Calculated properties

Crystal, Space group, System, Method, Remark, Result
bromellite (beryllium oxide), -, "vacancy–H defect pair (V_O–H_i), charge state -1, Cs symmetry", DFT (r2SCAN), -, average distance between the defect H atom and 2 neighboring Be atoms 1.364 angstrom; net integrated spin magnetization 0 μ_B
C2H5OH adsorbed on bare Ag(111), -, "non-dissociative adsorption, θ = 0.87 nm⁻²", rev-vdW-DF2, the same calculation in r2SCAN+rVV10 missed its lab check, E_ads (negative for stable adsorption) -0.41 eV
an O vacancy with added H near the interface of amorphous HfO2 on amorphous SiO2, -, 5.5 Å into the amorphous HfO2 from interface 1, HISS, one site in one model; a lower structure may be missing; the passivant doesn't stay bonded at the defect; not checked against measurements, "E_bind of H (isolated-atom reference, positive = stable against loss of the atom), same charge +2 with and without the atom 1.91 eV; binding energy of H relative to a free H atom (positive if bound), Fermi level at the VBM of amorphous HfO2 6.41 eV; energy gain on capture of a free H atom (positive if bound), Fermi level at the centre of the a-HfO2 gap 3.24 eV"
near-interface interstitial O atom in the Al2O3-on-Al0.25Ga0.75N(0001) stack, -, "depth 3.8 Å in a-Al2O3 from interface 1 (Ga-face Al0.25Ga0.75N (0001) against Al2O3), coordinated by 2 Al and 1 O at q = 0, by 3 Al at q = -2", TASK, one site in one model; a metastable level in HSE06; the same calculation in HSE06 missed its lab check, "ε(0/-1) − E_VBM, Al0.25Ga0.75N 0.85 eV; ε(-1/-2) − E_VBM, Al0.25Ga0.75N 0.74 eV"
BN, F-43m, Ca on B's site, DFT (r2SCAN), the spin is unsure, number of unpaired electrons per defect of charge 0 1; number of unpaired electrons per defect of charge -1 0.0
0.25 ML O(fcc)/Pt(111)-(2×2), -, "C atom (in C9H9O3Ru; bonded to O and Ru, and to Pt of the surface; C-O 1.17 Å, C-Ru 2.18 Å, C-surface Pt 2.02 Å) of the adsorbed product of the step Ru(dmbd)(CO)3 → C9H9O3Ru* + H* (Ru(dmbd)(CO)3 dissociates at a C-H bond of one of the diene's methyls; dmbd = 2,3-dimethylbutadiene), θ = 0.94 nm⁻²", r2SCAN ΔSCF on r2SCAN+rVV10 geometries, not checked against measurements; the program warned about the relaxation's electronic state; the product may have lower forms, "C 1s core-level shift (CLS), vacuum-referenced by adding the adsorbate-free surface's work function, from the C with bonded neighbors O and Ru in gaseous Ru(dmbd)(CO)3 -1.63 eV; initial-state part of the C 1s shift (relative to C bonded to O and Ru in gaseous Ru(dmbd)(CO)3, after adding the adsorbate-free surface's work function) 1.06 eV; final-state (screening) part of the C 1s shift (relative to C bonded to O and Ru in gaseous Ru(dmbd)(CO)3, after adding the adsorbate-free surface's work function) -2.69 eV"
W2C (ditungsten carbide), "P-31m, No. 162", O bound to the W vacancy, PBEsol on rescaled r2SCAN geometries, not checked against measurements, log10 of the vacancy concentration per host atom required to trap 50% of the O at 100 °C -20.1; log10 of the vacancy concentration per host atom required to trap 50% of the O at 400 °C -11.2; log10 of the vacancy concentration per host atom required to trap 50% of the O at 800 °C -7.1
intermediate in the aqueous cleavage of the Si-O bond of Si(OH)3-OB(OH)2 (a cluster model of borosilicate glass) by H2F3⁻, -, "3 further explicit waters, etchant at 1 mol/L, associative path; at this point: adduct", ωB97M-V/SMD//B3LYP-D4, -, bond order (Wiberg) of the Si–O linkage to the departing fragment 0.53; q_IAO(central Si) 1.92 e; IAO charge on the leaving O -0.88 e; Wiberg bond index of the newly formed Si–F bond 0.48
a-SiO2 (4.1 F/nm²), -, "etch step (*O)2SiF2 + HCl(g) → (*O)SiClF2 + *OH (HCl breaking the Si-O back bond; once the site has reacted with 1 HF), at the silicon atom that originally has 1.56 and 1.57 Å Si-F bonds and 1.60 and 1.60 Å Si-O bonds, losing the 1.60 Å bond, 1.45 nm² per cell", transition-state theory on rev-vdW-DF2//r2SCAN+rVV10, "r2SCAN+rVV10 missed its lab check on barriers; one patch of a glass that a learned potential made; one site of one small amorphous model; the surface is metastable, as it has a lower form", "log10(r/s⁻¹) for barrier crossing per vacant site from the gas at 1 Torr and 25 °C -15.6; log10(r/s⁻¹) for barrier crossing per vacant site from the gas at 1 Torr and 250 °C -8.0; log10(r/s⁻¹) for barrier crossing per vacant site from the gas at 1 Torr and 600 °C -3.9; log10 of the forward rate constant (s⁻¹) at 25 °C, starting from the adsorbed reactant -9.9; log10 of the forward rate constant (s⁻¹) at 250 °C, starting from the adsorbed reactant -1.1"
melt-quenched amorphous InGaZnO4 (quench rate 3 K/ps), -, "Zn atom (bonded to 5 O; 3.18 Å from the defect) at an O vacancy (charge +2; the missing O was bonded to 2 In and 1 Ga; nearest metals Ga at 2.3 Å, In at 2.5 Å, Zn at 2.6 Å, In at 2.9 Å and Zn at 3.2 Å)", DFT (r2SCAN), such values missed their lab check; a learned potential made the glass; includes a lasting rearrangement of the glass, ⁶⁷Zn quadrupolar coupling constant C_Q 21.1 MHz; quadrupole asymmetry parameter η 0.82
"SnS-type monolayer of SnSiSe2 (Si and Se above, Sn and Se below)", -, "nonpolar reference, at the polar phase's lattice", DFT (PBEsol), "not checked against measurements; the gap closes away from the polar form, so it's sensitive to the k-mesh", energy relative to the polar phase 147.55 meV per 4-atom cell
monoclinic zirconia, "P2_1/c, No. 14", "Sr–vacancy defect pair (Sr_Zr–V_O), charge -2, on the O site with 3 Zr at 2.05 to 2.16 Å, atom: Zr with 6 O at 2.09 to 2.38 Å, 2.0 Å from the defect", HSE06 ΔSCF on r2SCAN geometries, "such values missed their lab check, which had only other elements", "E_B(Zr 3d) − E_B(Zr 3d, perfect crystal) -1.63 eV"
bare Pd(111), -, "Ga atom (in C2H5Ga; bonded to C, and to 3 Pd of the surface) of reacted GaEt3 (split into C2H5Ga (on Pd) and 2 × C2H5 (on Pd)), coverage 0.95 per nm²", r2SCAN+rVV10, other products may be lower, internuclear distance of the gallium-carbon bond 1.97 angstrom; shortest adsorbate–surface Ga–Pd distance 2.39 angstrom; maximum Ga–Pd bond distance to the substrate 2.45 angstrom; vertical distance above the highest heavy atom of the adsorbate-free surface 1.8 angstrom
a-Ga-Zn-O (cation ratio Ga:Zn = 2:1), -, "O atom (bonded to 1 Ga and 2 Zn at 1.81 to 1.94 Å), pristine, quenched model 6", DFT (r2SCAN), such values missed their lab check; a learned potential made the glass, nuclear quadrupole coupling constant C_Q of ¹⁷O 4.13 MHz; quadrupole asymmetry parameter η 0.49
a-In-Zn-O (cation ratio In:Zn = 5:1), -, "O atom (bonded to 3 In; 2.82 Å from the defect) at an O vacancy (charge +2; the missing O was bonded to 4 In; nearest metals In at 2.4 Å, In at 2.4 Å, In at 2.5 Å, In at 2.6 Å and Zn at 3.7 Å)", DFT (r2SCAN), such values missed their lab check; a learned potential made the glass, nuclear quadrupole coupling constant C_Q of ¹⁷O 4.26 MHz; quadrupole asymmetry parameter η 0.73
Sc(Me-amd)3 adsorbed on Al/Sc-terminated Al3Sc(111) precovered with 15.3 Al per nm², -, "2.03 nm² cell, Me-amd: N,N'-dimethylacetamidinate", optB88-vdW//rev-vdW-DF2, "the same calculation in rev-vdW-DF2 missed its lab check on clean surfaces; the surface itself rearranges; the layer rearranges into a higher form than its reference, and a lower one may exist; it binds differently on the clean surface", weakening of adsorption relative to the clean surface (positive if weaker) -0.65 eV
"hydroxylated hexagonal La2O3(0001), with 10.0 OH per nm²", -, "reaction O-AlCl2* + H2O → O-AlCl(OH)* + HCl (co-reactant's ligand exchange; following O-H* + AlCl3 → O-AlCl2* + HCl; the grafted Al is bonded to one O and one OH of the surface), 1.20 nm² cell", r2SCAN+rVV10, this method missed its lab check on barriers; other bonds change too; the barrier may be largely the molecule's release from another site; the products lie above the transition state; the saddle covers only part of the step; the saddle may be that of another motion, "activation barrier relative to the adsorbed state 0.94 eV; E_TS − E(separated reactants) 0.04 eV; energetic span δE, max(E_j − E_i) with state j after state i, desorption included 1.91 eV"
"nitrogen dangling bond with three Ga neighbours plus an added Cl atom, near the interface of Si3N4 grown on the polar faces of Al0.25Ga0.75N", -, "1.0 Å from the Si3N4/N-face Al0.25Ga0.75N(000-1) interface (interface 2), on the Al0.25Ga0.75N side", hybrid DFT (HSE06), "one site in one model; the site was built around H, so may be tight; a lower structure may be missing; the passivant also bonds to other atoms; not checked against measurements", "E_bind of Cl (isolated-atom reference, positive = stable against loss of the atom), same charge 0 with and without the atom 0.36 eV; E_bind(Cl) (relative to the isolated atom, ε_F at the VBM of Al0.25Ga0.75N, positive if exothermic) 2.52 eV; Cl removal energy referenced to the free atom at E_F = (E_c + E_v)/2 of Al0.25Ga0.75N (positive if bound) 0.08 eV"
"(10-10) surface of fluorinated wurtzite-type ZnO, 11.9 F atoms/nm²", -, "ligand transfer F* + SiF2Cl2 → Cl* + SiF3Cl, which hands Cl to a top Zn atom (originally bonded to 4 F and 1 O), in-plane supercell area: 1.34 nm2", transition-state theory on ωB97M-V//r2SCAN+rVV10, "r2SCAN+rVV10 missed its lab check on barriers; the surface is metastable, as it has a lower form", "log10(rate/s⁻¹) per free site, from the gas at 1 Torr and 150 °C 0.3; log10(rate/s⁻¹) per free site, from the gas at 1 Torr and 250 °C 0.3; log10(rate/s⁻¹) per free site, from the gas at 1 Torr and 350 °C 0.4; base-10 logarithm of the forward rate constant in s⁻¹ at 150 °C, with the adsorbed state as the initial state 6.7; base-10 logarithm of the forward rate constant in s⁻¹ at 250 °C, with the adsorbed state as the initial state 7.6; base-10 logarithm of the forward rate constant in s⁻¹ at 350 °C, with the adsorbed state as the initial state 8.3"
Al(acac)Cl adsorbed on Al-terminated Ni2Al3(10-11), -, acac: acetylacetonate, optB88-vdW//rev-vdW-DF2, the same calculation in rev-vdW-DF2 missed its lab check, "formation energy relative to Al(s), CH4(g), H2O(g), HCl(g) and H2(g) -0.45 eV"
TiN(111) surface with every next-layer N site occupied by NH, -, "reaction N-H* + ZrCp(NMe2)3 → N-Zr(C5H5)(NMe2)2* + HNMe2 (first ligand exchange), 0.93 nm² simulation cell", rev-vdW-DF2//r2SCAN+rVV10, r2SCAN+rVV10 missed its lab check on barriers; a lower path may exist; crowded by its periodic images; includes a rearrangement after desorption, "energetic span δE, max(E_j − E_i) with state j after state i, desorption included 1.59 eV"
the transition state of the gas-phase ligand exchange SiH2(CH3)(N(CH3)2) + Al(CH3)3 → SiH(CH3)2(N(CH3)2) + AlH(CH3)2, -, singlet path, ωB97X-D3(BJ), -, imaginary-mode wavenumber (magnitude) 180 1/cm; Si···Al separation in the additional bonding contact between the reactants 2.63 angstrom; Mayer bond index of the additional Si–Al bond joining the two reactants 0.25; q_Hirshfeld (first reactant fragment) 0.03 e
Ti2N (dititanium nitride), "P4_2/mnm, No. 136", "Cl at an interstitial site (Cl_i), lowest-energy site, Cl referenced to HCl with H2 as by-product", PBEsol on rescaled r2SCAN geometries, "not checked against measurements; the lowest interstitial has a host atom off its site, which may take a high barrier to reach; in the undisturbed crystal it would dissolve less, bind to vacancies more strongly and perhaps move faster", energy of solution ΔE_sol (ZPE not included) 2.23 eV; solution energy including r2SCAN zero-point energy 2.26 eV
"hydroxylated (001) surface of monoclinic HfO2, with 7.6 bridging OH per square nanometre", -, "ordered monolayer of the silanetriol C4H12O3Si (O-H* + R-Si(OH)3 → O-Si(OH)2R* + H2O, R = butyl), molecular coverage 3.79 nm⁻², 1 per periodic cell", optB88-vdW on rev-vdW-DF2 geometries, this kind of calculation missed its lab check; such changes were mostly too negative; the silanes aren't cross-linked, "ΔWF upon coating (vacuum-level offset, band bending not included) -0.62 eV"